DFT results

1. ScNiBe2 (C2/m): PBE total magnetic moment per atom 0.00 Bohr magnetons per atom